Simulation summary

With DFT (LDA), we obtain for Sr2InSi in Amm2 a DOS near EF (about ±0.2 eV) of 0.384 states/eV per atom and a mean Fermi velocity ⟨vF⟩ of 3.416 10⁵ m/s.
Calculations on SnZrTe in P4/nmm with DFT (LDA) (remark: doubtful) yield a DOS near EF (about ±0.2 eV) of 0.206 states/eV per atom.
With PET-OMAD-S (machine-learned potential), we obtain for HfZrTaN3 in C2/c a cell volume per atom of 11.2 Å^3/atom.
Calculations on AlAuZr in P6_3/mmc (-3% uniaxial strain along [11-20]) with DFT-HSE06 yield a lowest q = 0 optical phonon frequency ν_opt (minus sign if imaginary) of -132.8 cm-1.
Calculations on Mg2SrSb2 in I4/mmm with Hartree-Fock yield a frequency of the highest optical mode at Γ in the computed cell of 312.7 cm-1.
Calculations on KNa2SbO4 in I-42m with DFT-r2SCAN yield an E_f of -1.75 eV per atom.
With DFT-r2SCAN, we obtain for Ba2BiNbO6 in R-3 (+2% biaxial strain in the (0001) plane, other dimensions held) a mean NN distance of 2.207 Å, a minimum first-shell coordination distance d_min of O of 2.015 Å and a longest O–X distance (X = first-shell neighbor) of 2.015 Å.
With DFT-HSE06, we obtain for AlRbSi in P-6m2 a calculated Eg^dir of 1.152 eV.